Crystal	Symmetry	Method	Result
MgTa2Ru3	P-3m1	DFT-r2SCAN	area-averaged γ of the equilibrium crystal shape (ECS) 2.76 J m⁻²; flatness of the Wulff polyhedron 1.02; elongation of the equilibrium morphology 1; Wadell sphericity of the Wulff polyhedron 0.97; formation energy of a 5-nanometer particle -0.188 eV/atom
CdZn7P8Se8S16	C2	r²SCAN+D4	K0 31 GPa
K3In2Te4	Pnnm	r²SCAN+rVV10	K0 19 GPa
LaBN	Cmcm	DFT-r2SCAN	formation energy per atom -1.22 eV/atom